{"compound": "intermetallic TaNbVW", "space_group": "F-43m", "system": "(110)-oriented surface, t_film = 11.2 Å", "method": "HISS+SOC", "density of electronic states g(E) within roughly 0.2 eV on either side of the Fermi level [states/eV per atom]": 0.817}
{"compound": "intermetallic ZrCu2Ga", "space_group": "Fm-3m", "system": "(110)-oriented surface, t_film = 6.5 Å", "method": "r2SCAN meta-GGA", "density of electronic states g(E) within roughly 0.2 eV on either side of the Fermi level [states/eV per atom]": 0.564}
{"compound": "ScTiCo2", "system": "(110) film, about 8 Å thick, with Lu for the outermost Sc", "method": "HSE06 hybrid DFT", "density of electronic states g(E) within roughly 0.2 eV on either side of the Fermi level [states/eV per atom]": 0.358}
{"compound": "intermetallic La2PdGa10", "system": "(101) thin film, around 13 Å in thickness, indices relative to the ordered structure's axes, outermost Ga exchanged for Al", "method": "HSE12s", "density of electronic states g(E) within roughly 0.2 eV on either side of the Fermi level [states/eV per atom]": 0.258}
{"compound": "intermetallic Sc3Ir2Cu", "space_group": "Cmmm", "system": "(100)-oriented surface, t_film = 6.8 Å", "method": "DFT (PBEsol)", "density of electronic states g(E) within roughly 0.2 eV on either side of the Fermi level [states/eV per atom]": 0.655}
{"compound": "Nb2MoGe6", "space_group": "C222", "method": "OFR2", "density of electronic states g(E) within roughly 0.2 eV on either side of the Fermi level [states/eV per atom]": 0.333}
{"compound": "yttrium gold silicide YAuSi", "space_group": "P63mc", "system": "(11-20)-oriented surface, t_film = 10.6 Å", "method": "r2SCAN meta-GGA", "density of electronic states g(E) within roughly 0.2 eV on either side of the Fermi level [states/eV per atom]": 0.293}
{"compound": "Ti3Cu4Ge2", "space_group": "P-62m", "system": "(10-10) surface, 5.3 Å film", "method": "DFT (PBEsol)", "density of electronic states g(E) within roughly 0.2 eV on either side of the Fermi level [states/eV per atom]": 0.977}